DFT results

At the r2SCAN ΔSCF on r2SCAN+rVV10 geometries level, a surface As atom (bonded to 3 Ga; level with the surface's top heavy atom; one of 6 alike) of clean GaAs(110) shows a XPS chemical shift of As 3d5/2 from the substrate component of -0.21 eV, an initial-state term of ΔEB(As 3d5/2) relative to the substrate line of -0.33 eV and an As 3d5/2 final-state shift vs. the substrate line of 0.12 eV.